{"compound": "GaNi2Y", "space_group": "P63/mmc, No. 194", "system": "-4.5% equibiaxial strain in (0001)", "method": "DFT (PBEsol)", "density of states N(E) averaged over approximately E_F ± 0.2 eV [states/eV per atom]": 0.598, "strain-induced change in total energy [meV per atom]": 57.78, "mean in-plane normal stress in the tension-positive convention [GPa]": -12.82}
{"compound": "Ag2AuMg3", "space_group": "P4/mmm, No. 123", "method": "SCAN", "density of states N(E) averaged over approximately E_F ± 0.2 eV [states/eV per atom]": 0.278}
{"compound": "Au2Ge", "space_group": "Fm-3m, No. 225", "method": "r2SCAN meta-GGA", "density of states N(E) averaged over approximately E_F ± 0.2 eV [states/eV per atom]": 0.373, "mean Fermi velocity ⟨v_F⟩ [10⁵ m/s]": 10.93, "G_Hill [GPa]": 12.42, "Young's modulus E in the Hill approximation [GPa]": 35.86, "elastic stiffness c11 [GPa]": 118.9, "elastic stiffness c12 [GPa]": 99.56}
{"compound": "TbPtC2", "space_group": "Amm2", "method": "DFT (PBEsol)", "density of states N(E) averaged over approximately E_F ± 0.2 eV [states/eV per atom]": 1.904, "mean Fermi velocity ⟨v_F⟩ [10⁵ m/s]": 0.690, "spin polarisation near the Fermi level [%]": -89.99, "largest single-site spin moment (m_max) [μB]": 5.740}